DFT results

* MgZnS2 (R-3m, rhombohedral): N12 formation energy per atom -0.74 eV per atom
* Mg3AsClI2 (Pm): DFT (LDA) formation energy per atom -1.20 eV per atom
* MoTeS4 (P2/m, monoclinic): rVV10 (remark: doubtful: it relaxed to a cell whose proportions differ from the given one's by over 8%) formation energy per atom -0.29 eV per atom
* PtCuAl2 (I-4m2, tetragonal): DFT (LDA) (remark: doubtful: it includes the strain energy of another functional's geometry) formation energy per atom -0.62 eV per atom